Computed values

VHf2Te6 in C2/m, monoclinic; BEEF-vdW; atomic volume: 32 Å3/atom